The N–B complex (NO–BSi) in α-quartz silica (lowest-energy structure taken separately for each charge) was studied in HSE (remark: the supercell may bias an open shell's anisotropy; not checked against measurements), where its lowest principal value of the elastic dipole tensor for q = -1, EF = E_VBM (positive = expansive) equals -4.4 eV, its elastic dipole tensor, middle principal component, q = -1, EF at VBM, positive if the defect expands the lattice equals -3.2 eV and its highest elastic dipole principal value for the defect with charge -1, Fermi level at the top of the valence band (expansion positive) equals -0.3 eV.
the bond-breaking step CH3CH2I* → CH3CHI* + H* on fluorine-precovered molybdenum (110), 10.7 F nm⁻² (slab area 1.12 × 10⁻¹⁴ cm² per cell) was studied in optB88-vdW//rev-vdW-DF2 (remark: the same calculation in rev-vdW-DF2 missed its lab check on clean surfaces' barriers; the layer has a lower arrangement that the search missed; the layer rearranges into a higher form than its reference, and a lower one may exist; the clean surface's value is doubtful), where its transition-state energy relative to that on the clean surface, both referenced to the gas phase equals 1.18 eV.
the reaction Cu(hfac)(cod)(g) + 3/8 Si2H6(g) → Cu(s) + 3/4 SiH3OC(CF3)(CHC(CF3)(O))(g) + 5/8 cyclo[CH2CHCHCH2CHCHCHCH](g) + 3/8 cyclo[CHCHCHCHCHCHCHCH](g) + 3/8 C2H4(g) + 1/2 CO(g) + 3/2 HF(g) (cod: 1,5-cyclooctadiene, hfac: hexafluoroacetylacetonate) was studied in ωB97M(2) with measured sublimation enthalpies (remark: the same calculation in ωB97M-V missed its lab check), where its enthalpy of reaction at 298 K equals 1.22 eV.
Within r2SCAN on HSE06 geometries, Al on Si's site next to Al on Si's site in Si2N2O in Cmc21 (charge 0, spin 1, about C1 symmetry, nucleus: Si with 1 O at 1.61 Å and 3 N at 1.67 to 1.77 Å, 3.38 Å from the atom with the most spin) (remark: the isotropic part lacks core polarization) is found to have a ²⁹Si Fermi contact term of 12.9 MHz and a ²⁹Si anisotropic HFCC A_aniso (A∥ = A_iso + 2A_aniso) of 0.26 MHz.
Within harmonic transition-state theory on RPBE//rev-vdW-DF2, the reaction Si3H8* → SiH3SiH2SiH2* + H* on Si-terminated MnP-type RhSi(011) (axes b < a < c) precovered with 4.4 PF3 per nm² (slab area 1.58 × 10⁻¹⁴ cm² per cell) (remark: it may split as it lands; the saddle has no imaginary mode on a rigid slab; the reactant is unbound in this method, so this means little) is found to have a 200 °C forward rate constant, log10(k/s⁻¹) of 2.8, a 300 °C forward rate constant, log10(k/s⁻¹) of 4.1 and a 400 °C forward rate constant, log10(k/s⁻¹) of 5.1.
Within HSE06 on r2SCAN geometries, a Ga atom (bonded to 4 O; 3.77 Å from the defect) at interstitial H (charge -1; as H on metal; nearest metals Ga at 1.5 Å, Ga at 2.5 Å, Ga at 3.0 Å, Ga at 3.1 Å and Ga at 3.3 Å) in a-InGaO (In:Ga = 1:2) (remark: such values missed their lab check; a learned potential made the glass; usually not the lowest form at this charge) is found to have a ⁷¹Ga NMR quadrupolar coupling parameter C_Q of -28.5 MHz.
a single Nb atom adsorbed on a suspended 2H-MoS2 monolayer was studied in HSE (remark: the same atoms are lower as another defect; such sites, shapes and spins missed their lab check), where its total spin moment, charge state -1 equals 4 μB, its shortest Nb–S interatomic distance at charge -1 equals 2.29 Å, its z(Nb) − z(outer atomic plane), charge state q = -1 equals 1.31 Å and its QB(Nb) at q = -1 equals 1.06 e.
Within rev-vdW-DF2, Al(N(CH3)2)Br2 adsorbed on Al-terminated D023-ZrAl3(110) (remark: this method missed its lab check on binding energies) is found to have a ΔG of adsorption at 200 °C and a pressure of 10 Pa, harmonic adsorbate model of -1.32 eV, a ΔG of adsorption at 300 °C and a pressure of 10 Pa, harmonic adsorbate model of -1.02 eV and a ΔG of adsorption at 400 °C and a pressure of 10 Pa, harmonic adsorbate model of -0.74 eV.
Within r2SCAN-D4/SMD//B3LYP-D4, the aqueous cleavage of the Si-H bond of Si(OH)3-H by OH⁻ with N(CH3)4⁺ (associative route in 1 M pre-associated etchant with 3 extra explicit solvent waters) (remark: this method missed its lab check; B3LYP-D4 and ωB97M-V disagree, so the saddle may be misplaced) is found to have a Δ‡G at 25 °C (greatest increase from the reactants or any preceding local minimum) of 54.9 kJ mol⁻¹ and a log10 of the per-bond transition state theory rate in s⁻¹ at 25 °C with 1 M preformed etchant complex of 3.2.
Within r2SCAN on HSE06 geometries, Ca incorporated on the Ga sublattice (CaGa) in gallium nitride (charge 0, spin 1/2, about Cs symmetry, nucleus: N with 4 Ga at 1.93 to 1.96 Å, 2.89 Å from the atom with the most spin, mean of 2 alike) is found to have a ¹⁴N nuclear quadrupole coupling constant of 0.30 MHz and a Voronoi spin population of the atom of 0.066 electrons.
An O atom (bonded to 1 In, 2 Ga and 1 Zn; to 1 In and 2 Ga without the defect; 3.36 Å from the defect) at an O vacancy (charge +2; the missing O was bonded to 3 Ga; nearest metals Ga at 1.9 Å, Ga at 2.1 Å, Ga at 2.4 Å, Ga at 3.3 Å and Ga at 3.3 Å) in amorphous 1:3:2 indium-gallium-zinc oxide was studied in r²SCAN (remark: such values missed their lab check; a learned potential made the glass; includes a lasting rearrangement of the glass), where its oxygen-17 quadrupolar coupling C_Q equals 2.21 MHz and its ηQ equals 0.74.
Within HSE, an O vacancy holding two H in amorphous In-Ga oxide (In:Ga = 1:5) (remark: a learned potential made the glass; not checked against measurements) is found to have a σ over sites of the lowest single-hop ΔE‡ for 2 M–H → M–H + OH at q = 0 of 0.33 eV.
Within RPBE + harmonic transition-state theory on rescaled r2SCAN geometries and vibrations, P_i migration in platinum dialuminide in Fm-3m (P on the Pt sublattice in equilibrium, displaced Pt ejected, ambient 1 bar PH3 plus 1 bar H2, dilute-limit, compound formation neglected) (remark: not checked against measurements; the lowest interstitial has a host atom off its site, which may take a high barrier to reach; in the undisturbed crystal it would dissolve less, bind to vacancies much more strongly and perhaps move faster; reaching this path from the most stable site may cost more; beyond the dilute limit, so only a formal value) is found to have a log₁₀[Φ/(atoms m⁻¹ s⁻¹)] at 400 °C of 7.6 and a log₁₀[Φ/(atoms m⁻¹ s⁻¹)] at 800 °C of 13.8.
the protonolysis reaction Si(CH3)(OCH3)3(g) + CH3OH(g) → Si(OCH3)4(g) + CH4(g) was studied in CCSD(T)//ωB97X-D3(BJ), where its enthalpy of reaction at 298 K equals -119.0 kJ mol⁻¹.
Within HSE06 on r2SCAN geometries, a Zn atom (bonded to 4 O; 3.93 Å from the defect) at an O vacancy holding two H (charge 0; as two H on metals; the missing O was bonded to 3 In; nearest metals In at 2.1 Å, In at 2.2 Å, In at 2.2 Å, In at 3.0 Å and In at 3.4 Å) in amorphous 4:1:1 indium-gallium-zinc oxide (remark: such values missed their lab check; a learned potential made the glass) is found to have a ⁶⁷Zn quadrupole coupling constant (C_Q) of -19.1 MHz.
Within rev-vdW-DF2//r2SCAN+rVV10, the etch step *Al + *OH + HCl(g) → *Al-Cl + H2O(g) (HCl turning OH into H2O) on hydroxylated α-Al2O3(1-102), with 4.1 terminal OH and 4.1 bridging OH per nm² (1.22 nm² cell) (remark: not checked against measurements; a better way to the gas may need less) is found to have an energy required to desorb the volatile reaction product of 1.49 eV.
a vacant As site close to the coherent, pseudomorphic Al0.25Ga0.75As/GaAs(001) interface (6.4 Å deep in GaAs, measured from interface 1, 4-fold coordinated by Ga) was studied in r²SCAN (remark: one site in one model; the same calculation in HSE06 missed its lab check), where its trap energy ET − EV for the +1/-1 transition, with respect to the GaAs valence band equals 0.45 eV.
A surface N atom (bonded to 5 Ti, and to Si of the adsorbate; 0.1 Å above the adsorbate-free surface's top heavy atom) beside intact adsorbed SiF2 on clean TiN(100) surface (areal coverage of 0.86 per square nanometer) was studied in RPBE ΔSCF on r2SCAN+rVV10 geometries (remark: its lab check passed, but had no case like this), where its N 1s BE (vs. EF, one-point calibration to experiment) equals 397.25 eV and its ΔEB(N 1s) relative to the substrate line equals 0.03 eV.
Within PBEsol on rescaled r2SCAN geometries, interstitial B in Ta4N5 in I4/m (under 1 bar each of B2H6 and H2, if no compound forms) (remark: not checked against measurements) is found to have a log₁₀ ceq (dissolved B atoms per host atom, T = 100 °C) of -31.4, a log₁₀ ceq (dissolved B atoms per host atom, T = 400 °C) of -15.3 and a log₁₀ ceq (dissolved B atoms per host atom, T = 800 °C) of -7.7.
An O atom (neighbours Ga at 1.84 Å (which has 4 O), Zn at 2.02 Å (4 O), In at 2.11 Å (5 O); 3.22 Å from the defect) at an O vacancy (charge +2; the missing O was bonded to 4 Zn; nearest metals Zn at 2.3 Å, Zn at 2.4 Å, Zn at 2.4 Å, Zn at 3.3 Å and Zn at 3.4 Å) in InGaZnO4 in the amorphous phase (1 eV broadening, energies calibrated against the measured ZnO peak) was studied in r2SCAN with a full core hole (remark: such values missed their lab check; a learned potential made the glass), where its O K-edge absorption onset at a cross section of 0.25 Mb equals 531.67 eV, its O K-edge XAS centroid (528–548 eV) equals 538.74 eV, its energy of the 1st of 3 peaks in the oxygen K-edge X-ray absorption spectrum equals 533.9 eV, its energy of the 2nd of 3 maxima in the oxygen K-edge X-ray absorption spectrum equals 539.4 eV and its photon energy at the 3rd of 3 O K-edge absorption maxima equals 544.1 eV.
An O atom (neighbours Ga at 1.89 Å (which has 3 O), Zn at 2.01 Å (4 O), Zn at 2.03 Å (4 O), Zn at 2.03 Å (4 O); 3.18 Å from the defect) at an O vacancy holding one H (charge 0; as H on metal; the missing O was bonded to 2 Ga and 1 Zn; nearest metals Ga at 1.8 Å, Ga at 1.8 Å, Zn at 1.9 Å, Zn at 3.3 Å and Zn at 3.4 Å) in a-GaZnO (Ga:Zn = 1:5) was studied in HSE06 on r2SCAN geometries (remark: a learned potential made the glass; it may ionize in a larger cell; this form is never the stable one in HSE06), where its s-projected atomic spin population (PAW sphere) equals 0.006 electrons and its atomic p spin population (PAW sphere) equals 0.052 electrons.
the gas-phase ligand-exchange reaction ZrF4 + SiH2Cl2 → ZrHF3 + SiHCl2F was studied in transition-state theory with Eckart tunneling on PBE0-D3(BJ)//ωB97X-D3(BJ) (remark: not checked against measurements), where its log10(k∞/cm³ molecule⁻¹ s⁻¹) at 100 °C equals -24.9, its log10(k∞/cm³ molecule⁻¹ s⁻¹) at 200 °C equals -22.8, its log10(k∞/cm³ molecule⁻¹ s⁻¹) at 300 °C equals -21.4 and its log10(k∞/cm³ molecule⁻¹ s⁻¹) at 400 °C equals -20.4.
Within r2SCAN+rVV10, β-Si3N4(10-10) (4.5 NH2/nm², 4.5 NH/nm²) after F substitution of 3.0 NH2/nm² (periodic surface cell, 1.32 nm² in area) is found to have a nbb,broken per simulation cell of 0.
NH2NH adsorbed on Ru(10-15) precovered with 1.8 (EtCp) per nm² (1.69 nm² cell) was studied in RPBE//rev-vdW-DF2 (remark: the same calculation in rev-vdW-DF2 missed its lab check on clean surfaces; the clean surface was searched harder than the layer; the clean surface's cell may differ in width), where its weakening of adsorption relative to the clean surface (positive if weaker) equals 0.48 eV.